Computed values

Crystal & System & Theory & Remark & Result \\
\hline
non-crystalline In–Ga–Zn oxide with [In]:[Ga]:[Zn] = 5:1:3 & O atom (of those within 4 Å) whose 1s level changes most at an O vacancy holding one H (charge -1; with two electrons trapped on metals) & r²SCAN ΔSCF & not checked against measurements; a learned potential made the glass; most sites may ionize in a larger cell; most sites are probably less stable than at charge +1 & intersite spread in the chemical shift of the O 1s photoelectron binding energy (1σ, 18 sites) 0.41 eV \\
non-crystalline In–Ga–Zn oxide with [In]:[Ga]:[Zn] = 10:1:1 & O atom (of those within 4 Å) whose 1s level changes most at an O vacancy holding one H (charge -1; with two electrons trapped on metals) & HSE06 ΔSCF on r²SCAN geometries & not checked against measurements; a learned potential made the glass; most sites may ionize in a larger cell; some sites aren't minima in HSE06; some sites include a lasting rearrangement of the glass; most sites are probably less stable than at charge +1 & intersite spread in the chemical shift of the O 1s photoelectron binding energy (1σ, 23 sites) 0.37 eV \\
amorphous Ga-Zn oxide (Ga:Zn = 5:1) & O atom (of those within 4 Å) whose 1s level changes most at an O vacancy holding one H (charge -1; with two electrons trapped on metals) & r²SCAN ΔSCF & not checked against measurements; a learned potential made the glass; some sites include a lasting rearrangement of the glass & intersite spread in the chemical shift of the O 1s photoelectron binding energy (1σ, 27 sites) 0.48 eV \\
reduced-density amorphous InGaZnO$_4$ (ρ = 4.75 g cm⁻³) & hydroxyl's O at interstitial H (charge +1) & LAK ΔSCF on r²SCAN geometries & a learned potential made the glass; some sites aren't minima in HSE06; some sites include a lasting rearrangement of the glass & intersite spread in the chemical shift of the O 1s photoelectron binding energy (1σ, 33 sites) 0.32 eV \\
amorphous In-Ga-O with In:Ga = 2:1 & hydroxyl's O at an O vacancy holding two H (charge +2) & r²SCAN ΔSCF & a learned potential made the glass; some sites include a lasting rearrangement of the glass & intersite spread in the chemical shift of the O 1s photoelectron binding energy (1σ, 8 sites) 0.39 eV \\
amorphous In-Ga-Zn oxide (In:Ga:Zn = 2:1:1) & O atom (of those within 4 Å) whose 1s level changes most at an O vacancy holding one H (charge +1) & HSE06 ΔSCF on r²SCAN geometries & not checked against measurements; a learned potential made the glass; some sites include a lasting rearrangement of the glass & intersite spread in the chemical shift of the O 1s photoelectron binding energy (1σ, 24 sites) 0.39 eV \\
amorphous In-Ga oxide (In:Ga = 1:2) & hydroxyl's O at interstitial H (charge +1) & HSE06 ΔSCF on r²SCAN geometries & a learned potential made the glass; some sites aren't minima in HSE06; some sites include a lasting rearrangement of the glass & intersite spread in the chemical shift of the O 1s photoelectron binding energy (1σ, 32 sites) 0.42 eV \\
amorphous In-Ga-Zn oxide (In:Ga:Zn = 5:1:6) & hydroxyl's O at interstitial H (charge -1; with two electrons trapped on metals) & LAK ΔSCF on r²SCAN geometries & a learned potential made the glass; most sites may ionize in a larger cell; some sites aren't minima in HSE06; most sites include a lasting rearrangement of the glass; most sites are probably less stable than at charge +1 & intersite spread in the chemical shift of the O 1s photoelectron binding energy (1σ, 31 sites) 0.53 eV \\